orthorhombic RhPt2Zn (Cmmm, no. 65), neutral zinc-site vacancy, supercell size: 32 atoms; r2SCAN; mean outward shift of the defect site's first shell of neighbours: -0.033 Å; largest shift of a host atom: 0.148 Å
monoclinic RhNiCu2Al4 (C2, no. 5); LDA (VWN); density of states within about 0.4 eV of the Fermi level: 0.316 states/eV per atom
tetragonal Zr3Zn4Se (I4/mcm, no. 140), phosphorus on the selenium site, substitution level 1/4; PBEsol; density of states within about 0.4 eV of the Fermi level: 0.484 states/eV per atom
tetragonal SnHg3S4 (I-42m, no. 121); PBEsol; volume: 27 Å³ per atom